Calculated properties

formula, space group, case, theory, remark, result
tetragonal CoThCl6, "P4_2/mcm, #132", -, r2SCAN+U+rVV10, the magnetic order is undecided, maximum on-site magnetic moment 2.58 μ_B; Js 0.00 T; energy of the lowest non-ferromagnetic order relative to the ferromagnetic state 0.0 meV per magnetic atom
monoclinic Ta2NiO4Se2, "Pm, #6", -, r2SCAN+rVV10, the magnetic order is undecided, maximum on-site magnetic moment 1.29 μ_B; Js 0.04 T; abs(P(EF)) 7 %
Nb2Cu2Be15, R-3m, -, r²SCAN, -, magnetic moment per atom 0.00 μB/atom
monoclinic Bi2FeO5, "P2_1, #4", -, r2SCAN+U+rVV10, -, E_form -1.38 eV per atom
rhombohedral silicon oxide phosphate, "R-3, #148", -, r²SCAN, -, E_form -2.60 eV per atom
orthorhombic TlAuSe, "Cmcm, #63", -, optB86b-vdW, -, calculated direct band gap 0.56 eV
hexagonal Mo2CoNiPt3, "P6_3/mmc, #194", -, r²SCAN, -, maximum on-site magnetic moment 2.08 μ_B; Js 0.20 T; abs(P(EF)) 27 %; energy of the lowest non-ferromagnetic order relative to the ferromagnetic state 15 meV per magnetic atom
ReMnGe2, Pmc21, -, r²SCAN, -, maximum on-site magnetic moment 3.28 μ_B; Js 0.00 T; abs(P(EF)) 0.00 %; energy of the lowest non-ferromagnetic order relative to the ferromagnetic state -16 meV per magnetic atom
SrNb2, P21/m, -, r²SCAN, -, magnetic moment per atom 0.02 μB/atom
Cs5InTe4, I222, -, r2SCAN+rVV10, -, mass per unit volume 3.95 g/cm³; E_compound − E_competing phases 33 meV/atom; cohesive energy of the solid 2.79 eV per atom
tetragonal CaNi2Si2, "I4/mmm, #139", -, r²SCAN, -, E_form -0.65 eV per atom
(0001) rhombohedral manganic oxide surface, "R-3, #148", -, r2SCAN+U, -, ionization potential (IP) 4.48 eV
cubic antiperovskite La3AlN, -, -, r²SCAN, -, shear modulus 45 GPa; E 112 GPa
TbSn3Bi5, P3m1, -, r2SCAN+rVV10, -, mass per unit volume 8.31 g/cm³; E_compound − E_competing phases 126 meV/atom; electronic DOS g(EF) 0.57 per eV per atom
HfSbPS6, P-1, -, r2SCAN+rVV10, -, volume 23.9 Å3/atom
monoclinic OsNbO4, "C2/m, #12", -, r²SCAN, -, magnetic moment per atom 0.00 μB/atom
monoclinic HfTiMnNiSi2, "P2_1/m, #11", -, r2SCAN+rVV10, -, mass per unit volume 7.75 g/cm³; E_compound − E_competing phases 19 meV/atom; cohesive energy of the solid 5.73 eV per atom; electronic DOS g(EF) 0.35 per eV per atom
hexagonal Zr3NbOs3Si2, "P-62m, #189", -, r²SCAN, -, mass per unit volume 10.81 g/cm³; cohesive energy of the solid 7.04 eV per atom; electronic DOS g(EF) 0.601 per eV per atom
triclinic BaSrGa2Se5, "P-1, #2", -, r²SCAN, -, magnetic moment per atom 0.00 μB/atom
(0001) hexagonal ScNi3H surface, "P6_3/mmc, #194", non-spin-polarized, r²SCAN, -, vacuum work function 4.18 eV
monoclinic Dy2MgS4, "C2/m, #12", -, HSE06, 4f levels left out, calculated direct band gap 1.99 eV
CdGa2O2, C2/m, -, r²SCAN, -, mass per unit volume 6.01 g/cm³; E_compound − E_competing phases 81 meV/atom; cohesive energy of the solid 3.82 eV per atom; electronic DOS g(EF) 0.08 per eV per atom
monoclinic Mg2HfAs, "P2/m, #10", -, r2SCAN+rVV10, -, volume 20.8 Å3/atom
orthorhombic Mn3O2Te, "Ibam, #72", -, r²SCAN, -, mass per unit volume 5.31 g/cm³; cohesive energy of the solid 4.30 eV per atom